Calculations on CuGe in P6₃/mmc with r2SCAN yield an EFG V_zz (Cu) of -2.81 ×10²¹ V/m², a Cu quadrupolar asymmetry parameter η_Q of 0.00, an unsigned quadrupole coupling constant (QCC) of Cu of 15.0 MHz, a Cu NQR frequency ν_NQR (highest line) of 7.48 MHz, an EFG V_zz (Ge) of 4.45 ×10²¹ V/m² and a Ge quadrupolar asymmetry parameter η_Q of 0.00.
Calculations on Mg3Sb2 in Ia-3 with r2SCAN+rVV10 yield an EFG V_zz (Mg) of -0.70 ×10²¹ V/m², a Mg quadrupolar asymmetry parameter η_Q of 0.97, an unsigned quadrupole coupling constant (QCC) of Mg of 3.36 MHz and a Mg NQR frequency ν_NQR (highest line) of 0.892 MHz.
With r2SCAN+rVV10, we obtain for NbS₄Tc in Pm an EFG V_zz (Nb) of -8.44 ×10²¹ V/m², a Nb quadrupolar asymmetry parameter η_Q of 0.53, an unsigned quadrupole coupling constant (QCC) of Nb of 65.3 MHz, a Nb NQR frequency ν_NQR (highest line) of 10.6 MHz, an EFG V_zz (Tc) of 10.7 ×10²¹ V/m² and a Tc quadrupolar asymmetry parameter η_Q of 0.17.
Calculations on ClLi₃Se₃Te in R3m with r2SCAN+rVV10 yield an EFG V_zz (Se) of 52.6 ×10²¹ V/m², a Se quadrupolar asymmetry parameter η_Q of 0.02, an EFG V_zz (Cl) of -2.25 ×10²¹ V/m², a Cl quadrupolar asymmetry parameter η_Q of 0.00, an unsigned quadrupole coupling constant (QCC) of Cl of 4.44 MHz and a Cl NQR frequency ν_NQR (highest line) of 2.22 MHz.
Calculations on Cs2U3PuO12 in R-3m with r2SCAN+U yield an EFG V_zz (Cs) of 0.055 ×10²¹ V/m², a Cs quadrupolar asymmetry parameter η_Q of 0.00, an unsigned quadrupole coupling constant (QCC) of Cs of 0.0045 MHz and a Cs NQR frequency ν_NQR (highest line) of 0.001 MHz.
With r2SCAN, we obtain for Sc2HfZrAs4 in P2/m an EFG V_zz (Hf) of -2.83 ×10²¹ V/m², a Hf quadrupolar asymmetry parameter η_Q of 0.13, an unsigned quadrupole coupling constant (QCC) of Hf of 230 MHz, a Hf NQR frequency ν_NQR (highest line) of 49.3 MHz, an EFG V_zz (Zr) of -1.16 ×10²¹ V/m² and a Zr quadrupolar asymmetry parameter η_Q of 0.17.
With r2SCAN+U, we obtain for MnO₅S in C2/c an EFG V_zz (Mn) of -18.7 ×10²¹ V/m², a Mn quadrupolar asymmetry parameter η_Q of 0.05, an unsigned quadrupole coupling constant (QCC) of Mn of 149 MHz, a Mn NQR frequency ν_NQR (highest line) of 44.8 MHz, an EFG V_zz (S) of 1.06 ×10²¹ V/m² and a S quadrupolar asymmetry parameter η_Q of 0.19.
With r2SCAN, we obtain for FGeO₄P in Pnma an EFG V_zz (Ge) of 13.6 ×10²¹ V/m², a Ge quadrupolar asymmetry parameter η_Q of 0.18, an unsigned quadrupole coupling constant (QCC) of Ge of 64.6 MHz, a Ge NQR frequency ν_NQR (highest line) of 10.7 MHz, an EFG V_zz (P) of 1.05 ×10²¹ V/m² and a P quadrupolar asymmetry parameter η_Q of 0.76.
Calculations on Pd₆Te in R3̄m with r2SCAN yield an EFG V_zz (Te) of 0.54 ×10²¹ V/m² and a Te quadrupolar asymmetry parameter η_Q of 0.00.
Calculations on ClH₂LaSe₂ in P2₁/m with r2SCAN yield an EFG V_zz (La) of 3.50 ×10²¹ V/m², a La quadrupolar asymmetry parameter η_Q of 0.66, an unsigned quadrupole coupling constant (QCC) of La of 17.4 MHz, a La NQR frequency ν_NQR (highest line) of 3.56 MHz, an EFG V_zz (Cl) of -4.01 ×10²¹ V/m² and a Cl quadrupolar asymmetry parameter η_Q of 0.46.
With r2SCAN, we obtain for EuO₈PoV₂ in I4̄m2 an EFG V_zz (Po) of -1.91 ×10²¹ V/m² and a Po quadrupolar asymmetry parameter η_Q of 0.00.
With r2SCAN, we obtain for CrMoW₂ in P4/mmm an EFG V_zz (W) of 0.03 ×10²¹ V/m², an EFG V_zz (Mo) of 2.22 ×10²¹ V/m², a Mo quadrupolar asymmetry parameter η_Q of 0.00, an unsigned quadrupole coupling constant (QCC) of Mo of 1.18 MHz, a Mo NQR frequency ν_NQR (highest line) of 0.354 MHz and an EFG V_zz (Cr) of -1.42 ×10²¹ V/m².
With r2SCAN+U, we obtain for FeMg₂NbO₆ in R3 an EFG V_zz (Fe) of 3.67 ×10²¹ V/m², a Fe quadrupolar asymmetry parameter η_Q of 0.00, an EFG V_zz (Nb) of 4.19 ×10²¹ V/m², a Nb quadrupolar asymmetry parameter η_Q of 0.00, an unsigned quadrupole coupling constant (QCC) of Nb of 32.4 MHz and a Nb NQR frequency ν_NQR (highest line) of 5.41 MHz.
Calculations on GaLa₂Y in Cmcm with r2SCAN yield an EFG V_zz (La) of 9.96 ×10²¹ V/m², a La quadrupolar asymmetry parameter η_Q of 0.54, an unsigned quadrupole coupling constant (QCC) of La of 49.6 MHz, a La NQR frequency ν_NQR (highest line) of 10.3 MHz, an EFG V_zz (Y) of 7.31 ×10²¹ V/m² and an Y quadrupolar asymmetry parameter η_Q of 0.01.
Calculations on CsRb2RuCl6 in R-3m with r2SCAN+rVV10 yield an EFG V_zz (Cs) of -12.2 ×10²¹ V/m², a Cs quadrupolar asymmetry parameter η_Q of 0.04, an unsigned quadrupole coupling constant (QCC) of Cs of 1.01 MHz and a Cs NQR frequency ν_NQR (highest line) of 0.217 MHz.
With r2SCAN+U, we obtain for CsNpF6 in R-3 an EFG V_zz (Cs) of 7.35 ×10²¹ V/m², a Cs quadrupolar asymmetry parameter η_Q of 0.08, an unsigned quadrupole coupling constant (QCC) of Cs of 0.610 MHz, a Cs NQR frequency ν_NQR (highest line) of 0.131 MHz, an EFG V_zz (F) of 5.17 ×10²¹ V/m² and a F quadrupolar asymmetry parameter η_Q of 0.47.